We ran PET-OMAD-S (machine-learned potential) on tetragonal CuIn3Sb2Te2 (space group P-4m2) and found that its atomic volume is 32.1 Å^3/atom.
We ran AM05 on monoclinic Zr2As2O (space group C2/m) and found that its atomic volume is 19.2 Å^3/atom.